First-principles data

r²SCAN ΔSCF on r²SCAN+rVV10 geometries predicts that a surface Hf atom (bonded to 5 F and O; 1.8 Å below the surface's top heavy atom) of a-HfO2 (6.7 F/nm²) (remark: its lab check passed, but had no case like this; one small patch, and a learned potential made the glass; the surface is metastable, as it has a lower form; its calibration, in a metal, may not carry over; less sure for a transition metal in a compound) has a Hf 4f7/2 core ionization energy (vacuum-level reference, calibrated using one measured peak) of 23.44 eV.